First-principles data

CoGeSc$_2$Si (C2/m) / r²SCAN+rVV10 / D(E) averaged from about 0.2 eV below to about 0.2 eV above E$_F$: 0.575 states/eV per atom
AgAuTa (P4/nmm), (110) facet, film thickness 8.1 Å / HSE06 hybrid DFT / D(E) averaged from about 0.2 eV below to about 0.2 eV above E$_F$: 0.532 states/eV per atom
La3Ag2Zn (P4/mmm), (110) surface, 5.3 Å film / r2SCAN meta-GGA / D(E) averaged from about 0.2 eV below to about 0.2 eV above E$_F$: 1.397 states/eV per atom
FeHfMnSi$_2$ (I$\bar{4}$m2), (100) facet, film thickness 5.5 Å / HLE17 / D(E) averaged from about 0.2 eV below to about 0.2 eV above E$_F$: 0.614 states/eV per atom / near-E$_F$ spin polarization: 6.79 % / maximum local spin moment: 3.648 μ_B
Ga$_2$LaY (P4/mmm), (110) facet, film thickness 5.1 Å / optB88-vdW / D(E) averaged from about 0.2 eV below to about 0.2 eV above E$_F$: 0.892 states/eV per atom
Hf6CuTe2 (P-62m) / vdW-DF3-opt1 / D(E) averaged from about 0.2 eV below to about 0.2 eV above E$_F$: 0.463 states/eV per atom
Co$_3$W (Pmmn) / r2SCAN meta-GGA / D(E) averaged from about 0.2 eV below to about 0.2 eV above E$_F$: 0.562 states/eV per atom / near-E$_F$ spin polarization: -3.02 % / maximum local spin moment: 1.287 μ_B
Pd$_7$V$_5$ (C2/m), (110) facet, film thickness 10.3 Å / HSE06 hybrid DFT / D(E) averaged from about 0.2 eV below to about 0.2 eV above E$_F$: 0.571 states/eV per atom
VRh (P4/mmm), (101) surface, 4.3 Å film / WC (remark: doubtful: the cells may differ in a second way, such as a distortion that only some of them made, so their differences needn't come from the stated change) / D(E) averaged from about 0.2 eV below to about 0.2 eV above E$_F$: 1.748 states/eV per atom
Mo$_8$Ru (I4/mmm) / DFT (PBEsol) / D(E) averaged from about 0.2 eV below to about 0.2 eV above E$_F$: 0.947 states/eV per atom / Voigt–Reuss–Hill shear modulus: 116.9 GPa / VRH-averaged elastic modulus E: 308.2 GPa / elastic constant C$_{11}$: 467.1 GPa / elastic constant C$_{12}$: 189.3 GPa / elastic constant C$_{13}$: 190.2 GPa
C$_4$Ta$_2$TiW (I$\bar{4}$m2), (100) facet, film thickness 6.6 Å / HSE06 hybrid DFT / D(E) averaged from about 0.2 eV below to about 0.2 eV above E$_F$: 0.291 states/eV per atom
rutile-type O$_2$Ru, (110) facet, film thickness 15.8 Å / DFT (PBEsol) / D(E) averaged from about 0.2 eV below to about 0.2 eV above E$_F$: 0.619 states/eV per atom
B$_2$Ta$_3$ (P4/mbm), (101) facet, film thickness 4.3 Å / HSE12s / D(E) averaged from about 0.2 eV below to about 0.2 eV above E$_F$: 0.522 states/eV per atom
La4CoTe2 (I4/mmm), (100) surface, 12.1 Å film / r²SCAN+rVV10 / D(E) averaged from about 0.2 eV below to about 0.2 eV above E$_F$: 1.001 states/eV per atom
GeIn$_2$STe$_2$ (I4mm), (110) facet, film thickness 11.8 Å / rev-vdW-DF2 (remark: doubtful) / D(E) averaged from about 0.2 eV below to about 0.2 eV above E$_F$: 0.313 states/eV per atom
Co$_2$Fe$_3$Pt$_4$ (C2/m) / r2SCAN meta-GGA / D(E) averaged from about 0.2 eV below to about 0.2 eV above E$_F$: 0.461 states/eV per atom / near-E$_F$ spin polarization: -40.73 % / maximum local spin moment: 3.257 μ_B
CoRhSnTi (F$\bar{4}$3m), (110) facet, film thickness 4.4 Å / DFT (PBEsol) (remark: not the ground state) / D(E) averaged from about 0.2 eV below to about 0.2 eV above E$_F$: 0.925 states/eV per atom / maximum local spin moment: 0.000 μ_B
Rh$_3$SiY$_2$ (P6$_3$/mmc), (10$\bar{1}$0) facet, film thickness 9.5 Å / r2SCAN meta-GGA / D(E) averaged from about 0.2 eV below to about 0.2 eV above E$_F$: 0.648 states/eV per atom
Co$_2$Cu$_4$NiPt (P3m1), (11$\bar{2}$0) facet, film thickness 5.1 Å / r²SCAN+rVV10 / D(E) averaged from about 0.2 eV below to about 0.2 eV above E$_F$: 0.604 states/eV per atom / near-E$_F$ spin polarization: -41.65 % / maximum local spin moment: 2.102 μ_B
TiNi4P2 (P42/mnm), (001) surface, 7.0 Å film / DFT (PBEsol) / D(E) averaged from about 0.2 eV below to about 0.2 eV above E$_F$: 0.847 states/eV per atom
Nb$_2$Si$_6$Ti (C222) / r²SCAN+SOC / D(E) averaged from about 0.2 eV below to about 0.2 eV above E$_F$: 0.242 states/eV per atom
Au$_3$Bi$_2$Mg$_8$ (Cmmm), (010) facet, film thickness 7.3 Å / HSE06 hybrid DFT / D(E) averaged from about 0.2 eV below to about 0.2 eV above E$_F$: 0.399 states/eV per atom
Au$_2$GaTe$_3$ (Cc), (010) facet, film thickness 6.6 Å / HSE06 hybrid DFT / D(E) averaged from about 0.2 eV below to about 0.2 eV above E$_F$: 0.352 states/eV per atom
BaGa (I4/mmm) / rVV10+SOC / D(E) averaged from about 0.2 eV below to about 0.2 eV above E$_F$: 0.813 states/eV per atom